When Ta3Nb5As3P5 [P1] is calculated with HSE06, the density of electronic states g(E) within roughly 0.4 eV on either side of the Fermi level is 0.140 states/eV per atom. When a ZrSc$_{5}$Sb$_{6}$(010) slab [C2/m] (film 18.4 angstroms in thickness) is calculated with PBEsol, the density of electronic states g(E) within roughly 0.2 eV on either side of the Fermi level is 0.352 states/eV per atom.